[HSE06 hybrid DFT] Ba2Cu4SnGe3 in C222, Bi substituting for Ge (4-fold site), 1 in 9: N(E) within ~0.4 eV of EF = 0.429 states/eV per atom
[SCAN+rVV10] palladium bismuth arsenide (PdBiAs) in No. 198: calculated Eg = 0.0 eV